{"formula": "SiClI* dissociation to SiI* and Cl* on Mo/Si-terminated t-MoSi₂(110)", "xc": "rev-vdW-DF2", "Cl-Si distance in the transition state (breaking bond) [Å]": 4.33, "magnitude of the transition state's imaginary frequency (rigid slab) [cm-1]": 51, "net Bader charge on the adsorbate in the transition state [e]": -0.87, "zero-point correction to the forward barrier [eV]": -0.01}